Calculated properties

KAsClF3 (Pbca) / r2SCAN / theoretical energy gap: 5.17 eV
pyrochlore In2Si2O7 / r2SCAN / crystal density: 6.30 g/cm3 / formation energy with respect to competing phases: 113 meV/atom / cohesive energy E_c: 5.49 eV atom⁻¹ [experimental value: In2Si2O7 (C2/m): density = 5112 kg/m³, or 5.112 g/cm³]
La2Pd6P3(10-10) surface (No. 189) / r2SCAN / work function φ: 3.29 eV
HoThCo4 (No. 216) / r2SCAN / crystal density: 11.26 g/cm3 / formation energy with respect to competing phases: 59 meV/atom / D(E_F): 0.32 per eV per atom